Calculated properties

Q: What does r2SCAN+rVV10 give for Be-doped tetragonal (P42/nmc) ZrO₂ with Be on 9.38% of cation sites and compensating vacancies on 4.69% of O sites (stress-free, one quasi-random Zr29Be3O61 cell) (remark: this method missed its lab check; a more distorted form of the stress-free polar phase is lower; the tetragonal cell is distorted, and is tetragonal only on average)?
A: The relative energy with respect to the ferroelectric Pca2_1 phase is -109.8 meV per formula unit.